{"compound": "CH3OH* → CH3O* + H* step on the (0001) facet of Ru precovered with 1.3 hfac per nm²", "system": "1.59 nm² cell, hfac: hexafluoroacetylacetonate", "method": "rev-vdW-DF2", "remark": "the barrier may be too high, as the path starts above the reactants' lowest state", "O-H distance in the transition state (breaking bond) [Å]": 1.43, "magnitude of the transition state's imaginary frequency (rigid slab) [cm-1]": 1169, "net Bader charge on the adsorbate in the transition state [e]": -0.30, "zero-point correction to the forward barrier [eV]": -0.24}
{"compound": "dissociation of adsorbed COOH into CO2* and H* on Al-terminated NiAl(100)", "method": "rev-vdW-DF2", "O-H distance in the transition state (breaking bond) [Å]": 1.19, "magnitude of the transition state's imaginary frequency (rigid slab) [cm-1]": 1254, "net Bader charge on the adsorbate in the transition state [e]": -1.77, "zero-point correction to the forward barrier [eV]": -0.19}